First-principles data

r²SCAN+rVV10 gives BiRhSe [Pbca] a density of 10.12 g/cm³, an energy above competing phases of 17 meV/atom and a cohesive energy of 4.17 eV/atom. In the lab, BiRhSe (pyrite type, P213) shows a density of 10.47 g/cm³ (298 K, ordered, X-ray density).

r²SCAN+rVV10 gives magnesium tin selenide (Mg2SnSe4) [Cmmm] a density of 4.92 g/cm³, an energy above competing phases of 4 meV/atom and a cohesive energy of 3.57 eV/atom.

r2SCAN predicts that TiMo2C3 [P-3m1] has a density of 7.46 g/cm³, an energy above competing phases of 200 meV/atom, a cohesive energy of 6.75 eV/atom and a states at Fermi level of 0.54 per eV per atom.

r2SCAN gives ZrTiO4 [I41/a] a density of 5.23 g/cm³, an energy above competing phases of 13 meV/atom and a cohesive energy of 7.13 eV/atom. When ZrTiO4 (orthorhombic, Pbcn) is measured, the density is 5.15 g/cm³ (theoretical density from unit cell).